{"formula": "Ir8AgAu", "sg": "P2/m", "xc": "HSE06", "calculated bandgap [eV]": 0.00}
{"formula": "CFN", "sg": "Pmmn, #59", "xc": "HISS", "calculated bandgap [eV]": 7.88}
{"formula": "BaSeP₂O₈", "sg": "C2/m, #12", "xc": "r2SCAN", "calculated bandgap [eV]": 3.41}
{"formula": "Bi₄Ge₃O₁₂ (bismuth orthogermanate)", "sg": "I4/mmm, #139", "case": "+4.5% [110] uniaxial strain, lateral dimensions fixed", "xc": "r2SCAN+D3(BJ)", "remark": "doubtful: two programs disagree under rev-vdW-DF2", "calculated bandgap [eV]": 1.25, "expt.": "unstrained Bi4Ge3O12 (eulytite, I-43d): band gap = 4.1 eV (298 K, approximate value)"}
{"formula": "NiRuF₆", "sg": "P312, #149", "xc": "AM05", "calculated bandgap [eV]": 0.00}
{"formula": "NbFeAs", "sg": "P6̄2m, #189", "xc": "WC", "remark": "not the ground state", "calculated bandgap [eV]": 0.00}
{"formula": "RhPd₃", "sg": "Pmmm, #47", "xc": "MS-PBEl", "calculated bandgap [eV]": 0.00}
{"formula": "C2HgN2Se2", "sg": "Cmce", "xc": "HSE06+D3(BJ)", "calculated bandgap [eV]": 0.00}
{"formula": "Al₃GaBP₅", "sg": "Cm, #8", "xc": "HSE06", "calculated bandgap [eV]": 1.74}
{"formula": "Ni₄AgSe₈", "sg": "F4̄3m, #216", "case": "under uniaxial strain of +2.4% in the [111] direction", "xc": "PBEsol+DMFT", "calculated bandgap [eV]": 0.00}
{"formula": "KBaBi", "sg": "P-62m", "xc": "r2SCAN", "calculated bandgap [eV]": 0.71}
{"formula": "MgSnH₆", "sg": "P312, #149", "xc": "HSE06", "calculated bandgap [eV]": 1.65}
{"formula": "Y₂C₃N₆", "sg": "C2/m, #12", "case": "(001) in-plane biaxial strain of -1.2%", "xc": "DD-r2SCANH", "calculated bandgap [eV]": 4.21}
{"formula": "CCl₄ (carbon tet)", "sg": "Cmc2₁, #36", "xc": "PBE0", "calculated bandgap [eV]": 7.01}
{"formula": "LuTiNO2", "sg": "Imma", "xc": "HSE06", "calculated bandgap [eV]": 1.37}
{"formula": "ordered NbMoSe₀.₅Te₃.₅", "sg": "P3m1, #156", "xc": "PBEsol+DMFT", "calculated bandgap [eV]": 0.00}